When Cd substituting for Al (Cd_{Al}) in Cs2LiAlCl6 (space group Fm-3m) (1-in-4 replacement) is calculated with DFT-r2SCAN, the substitution energy is 3.54 eV.